Computed values

With r2SCAN+rVV10, we obtain for the reaction Zr-O + NH3 → Zr-NH2 + H-O of one molecule with one Zr-O bond in ZrSiO<sub>4</sub> (amorphous) (post-reaction structure for one scissile bond (1.98 Å, chosen for a low TS), attacked Zr center bound to 6 O, leaving-group O to 2 Zr at 103° to the scissile bond) (remark: a learned potential made the glass; other bonds change too; the attacked bond doesn't fully break) a d(Zr–O) between the attacked and leaving atoms of 2.16 Å, a distance between the attacked Zr and the N of the molecule of 2.04 Å, a distance of the transferred hydrogen atom from the molecule's nitrogen atom of 3.33 Å and a r(leaving O···transferred H) of 0.98 Å.